Computed values

## Ta (tantalum) (Im-3m), under uniaxial strain perpendicular to (100), in-plane lattice parameters fixed
DFT-r2SCAN results
remark: past the first instability in r2SCAN
d(Ta–Ta) (most elongated Ta–Ta bond, tensile strain ε = 21%): 3.997 Å
d(Ta–Ta) (most elongated Ta–Ta bond, tensile strain ε = 24%): 4.096 Å
d(Ta–Ta) (most elongated Ta–Ta bond, tensile strain ε = 27%): 4.195 Å
d(Ta–Ta) (most elongated Ta–Ta bond, tensile strain ε = 30%): 4.294 Å
d(Ta–Ta) (most elongated Ta–Ta bond, tensile strain ε = 33%): 4.393 Å
d(Ta–Ta) (most elongated Ta–Ta bond, tensile strain ε = 36%): 4.492 Å